* RbKPtSe2 (space group Imm2): r2SCAN+SOC hole-band spin splitting 0.00 meV, spin-splitting parameter α of the valence band 0.09 eV Å, CB spin splitting 7 meV
* RbNaZrS3 (space group C2/c): r2SCAN+rVV10 unsigned quadrupole coupling constant (QCC) of Na 0.727 MHz, highest-frequency Na NQR line 0.389 MHz, Vzz at the Zr nucleus -2.70 ×10²¹ V/m², asymmetry parameter of the electric field gradient at Zr 0.97, unsigned quadrupole coupling constant (QCC) of Zr 11.5 MHz, highest-frequency Zr NQR line 3.06 MHz
* CsTl2SbBr6 (space group R3): r2SCAN+rVV10 mean Bader atomic volume of cesium 39.3 Å^3, mean Bader atomic volume of thallium 34.0 Å^3, mean Bader atomic volume of antimony 20.8 Å^3, mean Bader atomic volume of bromine 41.5 Å^3
* RbFe2S3 (space group Cmcm): r2SCAN C44 7.3 GPa, C55 16.6 GPa, C66 8.7 GPa
* Rh3Sb2As2 (space group P21/c): r2SCAN reflection dip wavelength λ_dip 440 nm, R_min at the reflectivity dip 47 %
* Nb4AlB (space group P4/mcc): r2SCAN Nb–B nearest-neighbor distance 2.44 Å, shortest Al–Al bond length 2.54 Å
* TiCrCu4Al2 (space group P4/mmm): r2SCAN E_form -0.20 eV/atom
* RbAgRhF6 (space group P312): r2SCAN Rh–F nearest-neighbor distance 1.93 Å, Ag–F nearest-neighbor distance 2.41 Å, Rb–F nearest-neighbor distance 2.81 Å